| Formula | Space group | Functional | Refractive index n (λ → ∞) | Clamped-ion dielectric permittivity ε(∞) | Index of refraction at 589 nm | Long-wavelength birefringence | Refractive-index anisotropy at 589 nm | Abbe no. |
|---|---|---|---|---|---|---|---|---|
| K$_3$Na$_2$I$_3$Br$_2$ | No. 139 | r²SCAN+rVV10 shifted to the HSE06 gap | 1.67 | 2.78 | 1.70 | 0.000 | 0.001 | 27 |